We ran DFT (PBEsol) on the (110) facet of As8Ni9 (space group No. 225) (ISPIN = 1) and found that its specific surface energy is 1.09 J/m². We ran DFT (r2SCAN) on MoTcO6 (space group Fm-3m) and found that its B0 is 234 GPa.